Simulation summary

1. CuAl2S3Br (Cm): PBEsol Hill-averaged shear modulus GH 24.02 GPa, VRH-averaged elastic modulus E 61.51 GPa, maximum zone-centre vibrational frequency of the computational cell 453.9 1/cm, Poisson's ratio from the Hill-averaged bulk and shear moduli 0.281, longitudinal sound velocity vl (polycrystalline) 4.867 km/s, shear sound speed (polycrystalline) 2.688 km/s
2. In3Li (Pm-3m): HSE06 (remark: doubtful: it includes the strain energy of another functional's geometry) ΔHf -0.18 eV atom⁻¹
3. Ge2C (I4_1/amd): HSE06 calculated energy gap 0.00 eV
4. Rh2AgCu3 (P4/mmm): PBEsol cell volume per atom 13.0 Å3/atom